crystal; case; method; remark; result
formation of NiH(CH3)(PF3)3 from Ni(PF3)3 and CH4 by gas-phase oxidative addition; -; ωB97M-V//ωB97X-D3(BJ); "this method missed its lab check on transition metals' reaction enthalpies; a species has a lower, rearranged form"; "reaction enthalpy at 298 K 77.7 kJ/mol; Gibbs energy of reaction at 100 °C and 1 bar 135.7 kJ/mol; Gibbs energy of reaction at 200 °C and 1 bar 150.8 kJ/mol; Gibbs energy of reaction at 300 °C and 1 bar 165.7 kJ/mol; Gibbs energy of reaction at 400 °C and 1 bar 180.2 kJ/mol"
gas-phase reaction MoCp2 + cyclo[NHSiH2NHSiH2] → MoH(cyclo[NSiH2NHSiH2])Cp2; "second reactant: a molecular model of a silazane ring of two Si; surface modeled: silicon nitride"; r2SCAN-D4//ωB97X-D3(BJ); "not checked against measurements; a structure keeps a stray imaginary mode"; reaction enthalpy at 298 K -100.7 kJ/mol
the gas-phase abstraction Cu(Me-amd) + O → Cu(CH3NC(CH2)NCH3) + OH; Me-amd: N,N'-dimethylacetamidinate; r2SCAN-D4//ωB97X-D3(BJ); the same calculation in ωB97M-V missed its lab check on transition metals' reaction enthalpies; reaction enthalpy at 298 K -56.8 kJ/mol
gas-phase protolysis WHCp2(OH) + H2O → WCp2(OH)2 + H2; -; PW6B95-D3(BJ)//ωB97X-D3(BJ); the same calculation in ωB97M-V missed its lab check on transition metals' reaction enthalpies; reaction enthalpy at 298 K 1.2 kJ/mol
gas-phase reaction Mo(MeCp)(CO)(NO) + SiH3NHSiH3 → MoH(N(SiH3)2)(MeCp)(CO)(NO); "second reactant: a molecular model of an imide bridge; surface modeled: silicon nitride"; PW6B95-D3(BJ)//ωB97X-D3(BJ); "not checked against measurements; the path may end in a higher isomer of the product"; reaction enthalpy at 298 K -88.0 kJ/mol
reaction of IrH3F3 with H2 to form IrH4F2 and HF in the gas phase; -; PBE0-D3(BJ)//ωB97X-D3(BJ); "the same calculation in ωB97M-V missed its lab check on transition metals' reaction enthalpies; a species has a lower, rearranged form; strong spin-orbit coupling is left out; a species is a high-lying quartet, not what would really form"; reaction enthalpy at 298 K -23.5 kJ/mol
the gas-phase silylation Cu(P(CH3)3)(acac) + Si2H6 → Cu(P(CH3)3)(SiH3) + SiH3OC(CH3)(CHC(CH3)(O)); acac: acetylacetonate; PBE0-D3(BJ)//ωB97X-D3(BJ); not checked against measurements; reaction enthalpy at 298 K 47.7 kJ/mol
formation of RhH(CH2CHCH2)(CH3)(CO)2 from Rh(CH2CHCH2)(CO)2 and CH4 by gas-phase oxidative addition; -; PW6B95-D3(BJ)//ωB97X-D3(BJ); "the same calculation in ωB97M-V missed its lab check on transition metals' reaction enthalpies; a species has a lower, rearranged form"; reaction enthalpy at 298 K 127.9 kJ/mol